slab model of the orthorhombic Pbcn ZrO2 (011) surface (free-standing, 8 cation layers), indexed with a = 5.0 Å, b = 5.6 Å, c = 5.2 Å, coverage of 3 H2O per 38 Å² on each surface / r2SCAN on r2SCAN+rVV10 geometries (remark: the same calculation in r2SCAN+rVV10 missed its lab check; the Pbcn crystal isn't quite a minimum; rough, as the bare film leaves this phase) / energy change from the bare film (per H2O taken up, negative if favorable) -1.433 eV